Within r²SCAN, weberite-type Gd₃NbO₇ (Cmcm) is found to have an E_form of -3.6 eV atom⁻¹.
Within r²SCAN+U, cubic Mg₆MnVO₈ (Fm3̄m) is found to have an E_form of -2.8 eV atom⁻¹.
Zr6RuSb2 (I4/mmm) was studied in r²SCAN, where its E_form equals -0.5 eV atom⁻¹.
Within r²SCAN+rVV10, MgBe3Po2Te2 (Pmm2) is found to have an E_form of -0.4 eV atom⁻¹.
Within r²SCAN, orthorhombic Ca₃Cd₂As₂Se₂ (Pnnm) is found to have an E_form of -1.3 eV atom⁻¹.
monoclinic NaGa₃O₅ (C2/m) was studied in r²SCAN, where its E_form equals -2.1 eV atom⁻¹.
Within r²SCAN, cubic Y₆Ni₁₆Ge₇ (Fm3̄m) is found to have an E_form of -0.5 eV atom⁻¹.
Within HSE, manganese metagermanate ilmenite is found to have an E_form of -1.8 eV atom⁻¹.
triclinic Ti₃O₄ (P1̄) was studied in r²SCAN+U, where its E_form equals -2.9 eV atom⁻¹.
Within r²SCAN+rVV10, BiAlI4Br2 (P-1) is found to have an E_form of -0.8 eV atom⁻¹.
Within r²SCAN+rVV10, triclinic Sr₁₆Ge₃As₂Te₇ (P1) is found to have an E_form of -1.4 eV atom⁻¹.
tetragonal Cd₂OsO₆ (P4₂/mnm) was studied in r²SCAN, where its E_form equals -1.0 eV atom⁻¹.
Within r²SCAN, triclinic Li₃Ca₈Co₅Si₈O₃₂ (P1̄) is found to have an E_form of -2.7 eV atom⁻¹.
Within r²SCAN, cubic Y₆Ni₁₆Si₇ (Fm3̄m) is found to have an E_form of -0.7 eV atom⁻¹.
Within r²SCAN, orthorhombic Pd₉Au₂Hg₂InSb₂ (Cmmm) is found to have an E_form of -0.3 eV atom⁻¹.
Within HSEsol, cubic NbRuAs (F4̄3m) is found to have an E_form of -0.7 eV atom⁻¹.
Within r²SCAN+rVV10, Mn3V2O10 (C2/m) is found to have an E_form of -2.2 eV atom⁻¹.
Within LDA, orthorhombic Ni₂PtSi₆ (Immm) is found to have an E_form of -0.5 eV atom⁻¹.
triclinic AuRh₂Te₄ (P1̄) was studied in r²SCAN+rVV10, where its E_form equals -0.4 eV atom⁻¹.
cubic Ta₃Re₃N (Fd3̄m) was studied in r²SCAN, where its E_form equals -0.5 eV atom⁻¹.
rhombohedral LaAg₈Te₆ (R3̄) was studied in r²SCAN+rVV10, where its E_form equals -0.3 eV atom⁻¹.
monoclinic Sc₄Zr₃Ta₄C₈ (C2/m) was studied in r²SCAN, where its E_form equals -0.7 eV atom⁻¹.
trigonal CdP₂O₆N₂H₆ (P3̄) was studied in r²SCAN+D4, where its E_form equals -1.4 eV atom⁻¹.
Zr4C2PCl2 (P63/mmc) was studied in r²SCAN, where its E_form equals -1.5 eV atom⁻¹.
NaBeAs (P63/mmc) was studied in r²SCAN+rVV10, where its E_form equals -0.5 eV atom⁻¹.
SrMnO3 (R-3m) was studied in r²SCAN+U, where its E_form equals -2.5 eV atom⁻¹.
Within r²SCAN, tetragonal BeGa₂GeAs₄ (I4̄2m) is found to have an E_form of -0.3 eV atom⁻¹.
hexagonal ScBeAlSiC₃ (P6₃mc) was studied in r²SCAN, where its E_form equals -0.4 eV atom⁻¹.
Within r²SCAN, tetragonal BaYGe (I4/mmm) is found to have an E_form of -0.7 eV atom⁻¹.
trigonal La₄Ir₁₁ (P3̄m1) was studied in revTPSS, where its E_form equals -0.4 eV atom⁻¹.
AuPaN2 (R-3m) was studied in r²SCAN, where its E_form equals -1.1 eV atom⁻¹.
CoHPO3·H2O (P1) was studied in r²SCAN+U+rVV10, where its E_form equals -1.4 eV atom⁻¹.